DFT results

| Compound | Symmetry | Case | Theory | Remark | Result | observed |
|---|---|---|---|---|---|---|
| orthorhombic SiC | Pmm2 | - | DFT-r2SCAN | - | lowest optical phonon at the zone centre (negative if imaginary) 238.4 cm⁻¹; mean lattice thermal conductivity at 300 K 155.5 W/(m K); mean lattice thermal conductivity at 300 K with a single isotope of each element 165.3 W/(m K) | SiC (6H, P63mc): thermal conductivity 4.9 W/(cm K) (298 K) |
| tetragonal Cu2MnSiSe4 | I-42m | (001) biaxial strain, ε = +0.8% | DFT-r2SCAN | - | lowest optical phonon at the zone centre (negative if imaginary) 56.58 cm⁻¹ | - |
| hexagonal MgCN2 | P63/mmc | applied [1-100]–[0001] shear of +4.5% | DFT-PBEsol | - | lowest optical phonon at the zone centre (negative if imaginary) 39.42 cm⁻¹; mean electronic relative permittivity 3.433; long-wavelength refractive index (mean over directions) 1.853 | - |
| cubic CsYbCl3 | - | uniaxial strain ε = +1.6% along [110] | SG4 | - | lowest optical phonon at the zone centre (negative if imaginary) 38.87 cm⁻¹; mean electronic relative permittivity 2.856; long-wavelength refractive index (mean over directions) 1.690 | - |
| triclinic PbHfSe3 | P-1 | - | DFT-PBEsol | doubtful: differences from other cells or methods may come from unequal k-meshes, smearings or other settings | lowest optical phonon at the zone centre (negative if imaginary) 26.81 cm⁻¹ | - |
| rhombohedral TiMo2Si2C5 | R3m | (0001) biaxial strain, ε = +1% | DFT-r2SCAN | - | lowest optical phonon at the zone centre (negative if imaginary) 65.24 cm⁻¹ | - |
| Al5P2AsSb2 | I-4m2 | - | DFT-PBEsol | - | lowest optical phonon at the zone centre (negative if imaginary) 51.24 cm⁻¹ | - |
| TaSb4 | C2/c | on the lattice of VSb4 | PET-OMat-S (machine-learned potential) | - | lowest optical phonon at the zone centre (negative if imaginary) 40.53 cm⁻¹ | - |
| orthorhombic ordered Hg0.2Zn0.8Se0.8Te0.2 | Imm2 | - | DFT-r2SCAN | - | lowest optical phonon at the zone centre (negative if imaginary) 24.79 cm⁻¹ | - |
| orthorhombic ScFeO3 | Amm2 | - | DFT-PBEsol | not the ground state | lowest optical phonon at the zone centre (negative if imaginary) 172.8 cm⁻¹ | - |
| Ca2BiBr | R-3m | +2% uniaxial strain along [0001] | SOGGA11 | - | lowest optical phonon at the zone centre (negative if imaginary) -36.46 cm⁻¹ | - |
| As3SbSe2Te4 | R3m | - | SevenNet-l3i5+D3(BJ) (machine-learned potential) | - | lowest optical phonon at the zone centre (negative if imaginary) -56.25 cm⁻¹ | - |
| rhombohedral Mg3GeN3 | R-3 | - | PET-MAD-S 1.6 (machine-learned potential) | - | lowest optical phonon at the zone centre (negative if imaginary) 107.7 cm⁻¹ | - |
| trigonal ordered Sc0.5In0.25Al0.25N | P3m1 | - | DFT-r2SCAN | - | lowest optical phonon at the zone centre (negative if imaginary) 86.49 cm⁻¹; mean electronic relative permittivity 5.847; long-wavelength refractive index (mean over directions) 2.418; birefringence (extraordinary less ordinary index) 0.052 | - |
| triclinic Cs2Na2HfSe3S | P1 | - | DFT-r2SCAN | - | lowest optical phonon at the zone centre (negative if imaginary) 30.83 cm⁻¹; mean electronic relative permittivity 3.197; long-wavelength refractive index (mean over directions) 1.788 | - |
| monoclinic ordered HfS1.5Se0.5 | Pm | - | HSE06+D3 | - | lowest optical phonon at the zone centre (negative if imaginary) 58.06 cm⁻¹ | - |
| orthorhombic ScAlSn | Cmcm | - | PET-OMat-S (machine-learned potential) | - | lowest optical phonon at the zone centre (negative if imaginary) 54.94 cm⁻¹ | - |
| cubic V3Fe | Pm-3n | (001) biaxial strain, ε = -2.25% | DFT-HSE06 | - | lowest optical phonon at the zone centre (negative if imaginary) 174.8 cm⁻¹ | - |
| trigonal La2Ir | P-3m1 | - | DFT-PBEsol | - | lowest optical phonon at the zone centre (negative if imaginary) 81.92 cm⁻¹; resistivity from phonons at 300 K (in the basal plane) 32.62 μΩ cm; resistivity from phonons at 300 K (along c) 39.68 μΩ cm; electron-phonon coupling constant λ 0.413; electrons' mean free path at 300 K 5.623 nm | - |
| trigonal S | P3221 | applied [1-100]–[11-20] shear of +2.4% | PET-OMat-S+D3(BJ) (machine-learned potential) | - | lowest optical phonon at the zone centre (negative if imaginary) 40.31 cm⁻¹ | - |
| 3R-InSe | - | applied [1-100]–[11-20] shear of +1.12% | DFT (LDA) | - | lowest optical phonon at the zone centre (negative if imaginary) 39.21 cm⁻¹ | - |
| hexagonal Zr6PtAl2 | P-62m | - | DFT-r2SCAN | - | lowest optical phonon at the zone centre (negative if imaginary) 92.41 cm⁻¹ | - |
| Mg2Hf2Ti | I4/mmm | - | DFT-r2SCAN | - | lowest optical phonon at the zone centre (negative if imaginary) 73.96 cm⁻¹ | - |
| half-Heusler HfIrAs | - | - | DFT-r2SCAN | - | lowest optical phonon at the zone centre (negative if imaginary) 174.1 cm⁻¹ | - |